Simulation summary

The sulfur–nitrogen complex (SO–NO) in monoclinic hafnium oxide in P2_1/c (in its lowest form at each charge) was studied in HSE06 (remark: not checked against measurements), where its relaxation volume ΔV_rel of the -1 charge state, Fermi energy at the valence band edge equals 6.4 Å³, its ΔV_rel (q = -1, EF = EC) equals 6.3 Å³, its slope of defect formation energy vs. (001) biaxial tensile strain, charge state -1, Fermi level at VBM equals -339 meV/% and its strain coefficient of the formation energy for uniaxial stress along [100], tension positive, charge state q = -1, EF = VBM equals -67 meV/%.